[B2GP-PLYP-D3(BJ)//ωB97X-D3(BJ)] gas-phase dissociation Si(NMe2)2(OMe) → Si(NMe2)(OMe) + NMe2 (remark: not checked against measurements): bond cleavage energy at 0 K = 1.90 eV
[r²SCAN+rVV10] BSG (Si30B8O72, B:Si = 4:15), reaction B-O + HF → B-F + H-O of one molecule with one B-O bond, at one 1.38 Å bond picked for a low product, with the attacked B bonded to 3 O, and the leaving O to 2 B at an angle of 130° to the bond, in the product (remark: the glass is a bond-switching model): internuclear distance r between the attacked boron and the leaving oxygen = 2.60 Å, B–F_mol distance at the attacked B = 1.34 Å, F(molecule)–H(transferred) distance = 3.20 Å, distance between the leaving O and the transferred H = 0.97 Å
[DFT (r2SCAN)] substitutional Nb on the Hf site in the Ti3AlC(001)/m-HfO2(001)/Ti3AlC(001) metal–insulator–metal stack, 2.2 Å from the electrode's outer plane at interface 1, at a site bonded to 6 O, 7.5×10¹³ per cm² (remark: one site in one model): Bader electron transfer from the defect to the electrode = -0.56, shortest bond distance from the Nb atom, to a neighboring O = 1.91 Å, net atomic charge of Nb from Bader analysis = 1.23 e
[ωB97M-V] gas-phase reaction BH3 → BH + H2: absolute wavenumber of the transition state's imaginary normal mode = 247 1/cm, shortest B-H distance in the transition state (breaking bond) = 1.804 Å, longest B-H distance in the transition state (breaking bond) = 2.023 Å, transition-state H-H bond length (bond being formed) = 0.771 Å
[PBEsol ΔSCF on r²SCAN+rVV10 geometries] amorphous InGaZnO4 with 6.9 OH groups/nm², surface In atom (bonded to 4 O, and to Cl of the adsorbate; 1.4 Å below the adsorbate-free surface's top heavy atom) beside intact adsorbed Si2Cl6, coverage 0.86 per nm² (remark: its lab check passed, but had no case like this; one small patch, and a learned potential made the glass; the surface is metastable, as it has a lower form; its calibration, in a metal, may not carry over; at best metastable, as a reacted form is lower; a bond of the surface opens): In 3d5/2 core-level binding energy (CLBE, from the surface's pre-adsorption vacuum level, aligned to one measured peak) = 449.86 eV
[DFT (r2SCAN)] diamond cubic Si [Fd-3m], pair made of a substitutional N dopant and a N interstitial, charge 0, C2 symmetry, atom: one of the defect's two N, with 3 Si as neighbours: single-atom spring constant k_max along the stiffest direction with all other atoms clamped = 26.7 eV/Å², on-site force constant along the intermediate principal axis (all other atoms fixed) = 21.5 eV/Å², smallest eigenvalue of the on-site force-constant matrix with all other atoms held fixed = 4.98 eV/Å²
[r²SCAN+rVV10] AlEt3 adsorbed on amorphous Al2O3 with 7.2 F per nm², coverage 0.90 per nm², intact (remark: not checked against measurements; partly dissociated, with a bond stretched by over 18%; one small patch, and a learned potential made the glass; counts from the monomer, though the vapour can be largely dimers; the surface is metastable, as it has a lower form; a bond of the surface opens): E_slab+ads − E_slab − E_ads,free = -1.69 eV
[a mean-field microkinetic model on rev-vdW-DF2 (worse than guessing on published processes)] three-step thermal ALD of CoSi2 with Co(CO)3(NO), SiH4 and H2 pulses, in that order, on Si-terminated CoSi2(111), doses: 10 Pa for 2 s then 100 Pa for 10 s then 100 Pa for 10 s, with 5 s purges (remark: this model missed its lab check; the model has no sink for the precursor's carbon, so any that stays limits growth; no sign that the precursor is stable; rests on which adsorbates are assumed to crowd each other; the precursor may go on decomposing, so the real window may end far lower; the film may be impure): highest temperature of the ALD window, scanned from 50 to 400 °C = 400 °C
[rev-vdW-DF2//PBE0-D3(BJ)] gas-phase reaction Al(C2H5)Cl2 → AlHCl2 + C2H4 (remark: the same calculation in ωB97M-V missed its lab check): ΔH_298K of reaction = 122.2 kJ/mol
[LDA on r²SCAN+rVV10 geometries] MFM capacitor at V = 0 (film: Pca21 Hf0.5Zr0.5O2 (001), both electrodes: TiN (111) with Ti termination), 8 cation planes thick, ordered alloy, at +2% biaxial strain, rock-salt TiN strained to fit the film, abrupt single-domain model, polarization counted from cubic fluorite (remark: the same calculation in HSE06 missed its lab check; a band edge is near the Fermi level in r2SCAN+rVV10, so carriers may spill into the film): electron SBH at the interface on the tail side of the polarization vector = 0.61 eV, electron Schottky barrier height with polarization pointing toward the interface = 0.27 eV, hole injection barrier at the electrode from which the polarization points away = 3.38 eV, depth of the valence-band maximum below the electrode Fermi level (P toward the interface) = 3.72 eV
[ωB97M-V/SMD//B3LYP-D4 with no outer waters] aqueous [Ru(NH3)3(OH)(H2O)2]²⁺, octahedral, doublet: lowest Wiberg bond order from Ru to ammonia = 0.40, highest Wiberg bond order from Ru to ammonia = 0.47, Wiberg bond order of the Ru–hydroxide bond = 0.77, lowest Ru–O(H2O) WBI = 0.26, maximum Ru–OH₂ Wiberg bond index = 0.27
[DFT-PBEsol] Rh_1 on clean InP(110) (remark: the same calculation in r2SCAN+rVV10 missed its lab check on barriers; it lies within the top layers, so is no ordinary adatom): surface migration energy by the hopping mechanism, easiest direction = 0.572 eV, ΔE_hop, second easiest direction = 1.812 eV